{"compound": "W2CoPtNi2", "space_group": "P4mm", "method": "PBEsol", "elastic constant C13 [GPa]": 220.9, "elastic constant C33 [GPa]": 343.7, "elastic constant C44 [GPa]": 155.2, "largest spin moment on one atom [μB]": 0.987, "Poisson's ratio (Hill average)": 0.329, "longitudinal speed of sound in a polycrystal [km/s]": 5.120}
{"compound": "tetragonal AgAuSc", "space_group": "I4mm", "method": "PBEsol", "elastic constant C13 [GPa]": 86.30, "elastic constant C33 [GPa]": 217.5, "elastic constant C44 [GPa]": 59.64, "Poisson's ratio (Hill average)": 0.325}
{"compound": "tetragonal Ce2Ir3PdSi4", "space_group": "P-4m2", "method": "PBEsol", "elastic constant C13 [GPa]": 150.3, "elastic constant C33 [GPa]": 271.3, "elastic constant C44 [GPa]": 78.34, "largest spin moment on one atom [μB]": 0.278, "Poisson's ratio (Hill average)": 0.351, "longitudinal speed of sound in a polycrystal [km/s]": 4.897}
{"compound": "tetragonal Cd2CuScTe4", "space_group": "I-42m", "method": "PBEsol", "elastic constant C13 [GPa]": 41.67, "elastic constant C33 [GPa]": 53.91, "elastic constant C44 [GPa]": 14.90, "Poisson's ratio (Hill average)": 0.390, "longitudinal speed of sound in a polycrystal [km/s]": 3.331, "transverse speed of sound in a polycrystal [km/s]": 1.412}
{"compound": "hexagonal Au2Ni7", "space_group": "P-62m", "method": "PBEsol", "elastic constant C13 [GPa]": 127.2, "elastic constant C33 [GPa]": 327.6, "elastic constant C44 [GPa]": 19.81, "largest spin moment on one atom [μB]": 0.798, "Poisson's ratio (Hill average)": 0.436, "longitudinal speed of sound in a polycrystal [km/s]": 4.354}
{"compound": "trigonal O6PbSrTe", "space_group": "P312", "method": "r2SCAN", "elastic constant C13 [GPa]": 50.84, "elastic constant C33 [GPa]": 92.86, "elastic constant C44 [GPa]": 39.33, "Poisson's ratio (Hill average)": 0.302, "longitudinal speed of sound in a polycrystal [km/s]": 4.825, "transverse speed of sound in a polycrystal [km/s]": 2.568}
{"compound": "AgCo4Ni3", "space_group": "P3m1", "method": "PBEsol", "elastic constant C13 [GPa]": 116.6, "elastic constant C33 [GPa]": 373.0, "elastic constant C44 [GPa]": 62.40, "largest spin moment on one atom [μB]": 1.715, "Poisson's ratio (Hill average)": 0.320, "longitudinal speed of sound in a polycrystal [km/s]": 5.811}
{"compound": "tetragonal F4In2Sn", "space_group": "I4/mmm", "method": "LDA", "elastic constant C13 [GPa]": 27.79, "elastic constant C33 [GPa]": 48.79, "elastic constant C44 [GPa]": 21.40, "Poisson's ratio (Hill average)": 0.307, "longitudinal speed of sound in a polycrystal [km/s]": 3.292, "transverse speed of sound in a polycrystal [km/s]": 1.737}
{"compound": "tetragonal AlCd2CuTe4", "space_group": "I-42m", "method": "PBEsol", "elastic constant C13 [GPa]": 40.94, "elastic constant C33 [GPa]": 65.05, "elastic constant C44 [GPa]": 24.83, "Poisson's ratio (Hill average)": 0.331, "longitudinal speed of sound in a polycrystal [km/s]": 3.598, "transverse speed of sound in a polycrystal [km/s]": 1.808}
{"compound": "tetragonal Nb2Pb", "space_group": "I4/mmm", "method": "PBEsol", "elastic constant C13 [GPa]": 103.4, "elastic constant C33 [GPa]": 240.9, "elastic constant C44 [GPa]": 85.08, "Poisson's ratio (Hill average)": 0.281, "longitudinal speed of sound in a polycrystal [km/s]": 4.788, "transverse speed of sound in a polycrystal [km/s]": 2.641}
{"compound": "U2Rh2Ga", "space_group": "P4/mbm", "method": "PBEsol", "elastic constant C13 [GPa]": 142.2, "elastic constant C33 [GPa]": 184.7, "elastic constant C44 [GPa]": 41.94, "largest spin moment on one atom [μB]": 1.015, "Poisson's ratio (Hill average)": 0.394, "longitudinal speed of sound in a polycrystal [km/s]": 3.816}
{"compound": "tetragonal AgGa2Ta", "space_group": "P4/mmm", "method": "r2SCAN", "elastic constant C13 [GPa]": 109.5, "elastic constant C33 [GPa]": 215.0, "elastic constant C44 [GPa]": 54.05, "Poisson's ratio (Hill average)": 0.327, "longitudinal speed of sound in a polycrystal [km/s]": 4.473, "transverse speed of sound in a polycrystal [km/s]": 2.267}
{"compound": "CoNi5In2", "space_group": "I4/mmm", "method": "PBEsol", "elastic constant C13 [GPa]": 152.3, "elastic constant C33 [GPa]": 239.3, "elastic constant C44 [GPa]": 107.8, "largest spin moment on one atom [μB]": 1.394, "Poisson's ratio (Hill average)": 0.322, "longitudinal speed of sound in a polycrystal [km/s]": 5.332}
{"compound": "trigonal AsB4P3", "space_group": "P3m1", "method": "GFN1-xTB (tight binding)", "elastic constant C13 [GPa]": 41.73, "elastic constant C33 [GPa]": 413.9, "elastic constant C44 [GPa]": 112.6, "Poisson's ratio (Hill average)": 0.170, "Vickers hardness (empirical estimate) [GPa]": 20.57, "longitudinal speed of sound in a polycrystal [km/s]": 9.784}
{"compound": "hexagonal AlAsHRb", "space_group": "P63mc", "method": "r2SCAN", "elastic constant C13 [GPa]": 17.03, "elastic constant C33 [GPa]": 55.54, "elastic constant C44 [GPa]": 23.34, "Poisson's ratio (Hill average)": 0.230, "longitudinal speed of sound in a polycrystal [km/s]": 4.581, "transverse speed of sound in a polycrystal [km/s]": 2.712}
{"compound": "Ti3Pt2NiGe3", "space_group": "P3m1", "method": "PBEsol", "elastic constant C13 [GPa]": 106.8, "elastic constant C33 [GPa]": 283.2, "elastic constant C44 [GPa]": 65.42, "Poisson's ratio (Hill average)": 0.314, "longitudinal speed of sound in a polycrystal [km/s]": 5.304, "transverse speed of sound in a polycrystal [km/s]": 2.762}